formula  symmetry  functional  net moment [μB/atom]
FeSbO₄  P2₁/c  r²SCAN+rVV10  0.00
Cs₂FeO₄  P3̄m1  r²SCAN+rVV10  0.00